HSE06 on r2SCAN geometries gives an O atom (bonded to 1 Ga and 2 Zn at 1.86 to 1.96 Å) in amorphous InGaZnO4 of low density (4.75 g/cm³) (defect-free, quenched sample 2) (remark: such values missed their lab check; a learned potential made the glass) a NQCC C_Q for ¹⁷O of 4.60 MHz.